First-principles data

With LDA, we obtain for cubic RhTeY (F-43m, no. 216) a volume of 21.7 Å³/atom.
With HSE06, we obtain for orthorhombic Ga2LaPdSi (Imm2, no. 44) a B0 of 101 GPa.
With MS-B86bl, we obtain for Ta2Si3C4Ge (R3m) (at 6 GPa) a theoretical energy gap of 0.00 eV.
Calculations on orthorhombic O3Sr2Zn (Pnma, no. 62) (+2% isotropic strain within the (100) plane) with r²SCAN+D3(BJ) yield a ⟨ε∞⟩ of 3.768 and a n_avg (long-wavelength limit, mean over directions) of 1.941.
With LDA, we obtain for orthorhombic GaMoO4 (Cmmm, no. 65) a N(E) within ~0.2 eV of EF of 0.236 states/eV per atom.
Calculations on orthorhombic CdHgSTe (Pmm2, no. 25) ((001) plane strained biaxially by +1.6%, remaining dimensions unchanged) with PBEsol0 (remark: doubtful: the run may have ended in a false, metastable or unconverged electronic or spin state) yield a theoretical smallest valence-to-conduction band gap at the same k-point of 0.189 eV.
Calculations on tetragonal AsBSi2 (I-42d, no. 122) (pressurized to 4.5 GPa) with vdW-DF3-opt2 yield a lowest zone-centre optic mode frequency (negative when imaginary) of 142.2 cm-1.
Calculations on rhombohedral C2NbV2 (R-3m, no. 166) with r²SCAN (remark: without LO-TO splitting) yield a maximum zone-center phonon frequency (no LO-TO splitting) of 625 cm-1.
With HSE06, we obtain for MnRh (Pmma) (remark: not the ground state; doubtful; without LO-TO splitting) a maximum zone-center phonon frequency (no LO-TO splitting) of 264 cm-1.
Calculations on monoclinic AsHSr (P2_1/m, no. 11) with HSE06 yield a lowest zone-centre optic mode frequency (negative when imaginary) of 62.56 cm-1.
With HSE06, we obtain for orthorhombic Ba2CuGe6Ni (Amm2, no. 38) a N(E) within ~0.2 eV of EF of 0.267 states/eV per atom.
Calculations on monoclinic Ag2Br3INa2 (C2, no. 5) with r²SCAN+D3(BJ)-ATM yield a ⟨ε∞⟩ of 3.068 and a n_avg (long-wavelength limit, mean over directions) of 1.752.